Computed values

At the r²SCAN with HSE06 band edges level, the Cl interstitial (Cl_i) in ordered Mg0.125Zn0.875Se (space group F-43m) (ordered alloy) (remark: a lower state may be missing) shows a maximum stable charge state, q_max of 1 e and a q_min (lowest stable charge state) of -1 e.

At the r²SCAN ΔSCF on r²SCAN+rVV10 geometries level, a C atom (bonded to 3 H and Pt; one of 2 alike) of intact adsorbed Pt(MeCp)Me3 on pristine RuAl(110) (surface coverage 1.00 nm⁻²) (remark: its lab check passed, but had no case like this; partly dissociated, with a bond stretched by over 18%; at best metastable, as a reacted form is lower) shows a C 1s binding energy (referenced to the Fermi level, calibrated to one measured line) of 283.21 eV.